{"compound": "VTe2", "space_group": "P-6m2", "system": "on the lattice of MoTe2", "method": "HSE06", "maximum local spin moment [μ_B]": 1.436}
{"compound": "O6Te2Zr", "space_group": "P-3m1", "method": "LDA", "remark": "doubtful: it includes the strain energy of another functional's geometry", "formation energy per atom [eV atom⁻¹]": -2.07}
{"compound": "NiAg", "space_group": "Pmma", "system": "no spin", "method": "PBEsol", "volume [A^3/atom]": 13.5}
{"compound": "Cu2NbSn4Zr", "space_group": "Cmm2", "system": "P4mm order", "method": "r²SCAN", "DOS near EF (about ±0.4 eV) [states/eV per atom]": 0.314}
{"compound": "stannite-type CdCu2SiTe4", "method": "PBEsol", "bulk modulus K [GPa]": 56}
{"compound": "AlCo5NbTi", "space_group": "Pmm2", "method": "PBEsol+DMFT", "largest paramagnetic-state d-shell local moment at long times [μ_B]": 0.309, "maximum equal-time d-shell moment [μ_B]": 1.730, "QP mass enhancement": 1.463}
{"compound": "CoN", "space_group": "P-6m2", "method": "rSCAN", "remark": "doubtful: it includes the strain energy of another functional's geometry", "formation energy per atom [eV atom⁻¹]": 0.60}
{"compound": "ordered LaP0.8Sb0.2", "space_group": "C2/m", "system": "-0.5% biaxial strain in the (001) plane", "method": "PET-OMat-S (machine-learned potential)", "ΔE vs. the undeformed cell [meV atom⁻¹]": 0.591, "⟨σ∥⟩ (tension positive) [GPa]": -0.648}